Computed values

Compound & Case & Method & Remark & Energy of the transition state relative to the gas-phase reactant [eV] \\
\hline
detachment of acac from SiH$_{3}$ in SiH$_{3}$OC(CH$_{3}$)(CHC(CH$_{3}$)(O))* on Mo(110), with both fragments remaining adsorbed & acac: acetylacetonate & rev-vdW-DF2 & this method missed its lab check; it probably has a faster way to split & -4.18 \\
reaction RuCp2* → Ru(cyclo[CCHCHCHCH])(Cp)* + H* on Ru(10-11) & - & RPBE//rev-vdW-DF2 & - & 0.81 \\